| formula | symmetry | theory | shear modulus [GPa] | Young's modulus [GPa] | Poisson ratio | density [g/cm³] | hydrostatic bulk modulus [GPa] | universal anisotropy index | expt. |
|---|---|---|---|---|---|---|---|---|---|
| Co1 Ni6 Rh1 | P4/mmm, no. 123 | DFT-r2SCAN | 102 | 265 | 0.30 | 9.63 | 219 | 0.83 | - |
| K1 Na3 O5 W1 | C2/m, no. 12 | DFT-r2SCAN | 26.0 | 67.2 | 0.30 | 4.22 | 54.7 | 1.2 | - |
| Hf3Fe2Cu | P4/mmm | DFT-r2SCAN | 60.4 | 158 | 0.31 | 12.2 | 138 | 0.06 | - |
| Mn2 S6 Te1 | C2/m, no. 12 | r²SCAN+rVV10 | 19.9 | 50.2 | 0.26 | 3.84 | 27.5 | 7.2 | - |
| Co1 Ni6 Sb1 | P4/mmm, no. 123 | DFT-r2SCAN | 86.6 | 227 | 0.31 | 9.51 | 196 | 0.32 | - |
| LiMnVF6 | P321 | r²SCAN+U | 36.3 | 95.2 | 0.31 | 3.70 | 84.3 | 0.50 | density 3.705 g/cm³ (trigonal, LiMnGaF6 type, X-ray density) |
| Ba12 N2 P5 | C2/m, no. 12 | r²SCAN+rVV10 | 9.0 | 24.7 | 0.37 | 4.37 | 31.3 | 3.7 | - |
| Bi1 C2 Ga1 Ti4 | P6̄m2, no. 187 | DFT-r2SCAN | 87.2 | 215 | 0.23 | 6.96 | 134 | 0.05 | - |
| CaZrSi2O7 | C2 | DFT-r2SCAN | 65.9 | 172 | 0.31 | 3.64 | 145 | 0.97 | density 3.63 g/cm³ (gittinsite) |
| Al2 O6 W1 | P3̄1m, no. 162 | DFT-r2SCAN | 185 | 452 | 0.22 | 6.62 | 270 | 0.27 | - |
| Fe1 Rh3 | P6₃/mmc, no. 194 | DFT-r2SCAN | 106 | 277 | 0.31 | 11.2 | 243 | 0.33 | - |
| CsIn3 | I-4m2 | DFT-r2SCAN | 15.9 | 39.5 | 0.24 | 5.53 | 25.4 | 0.79 | - |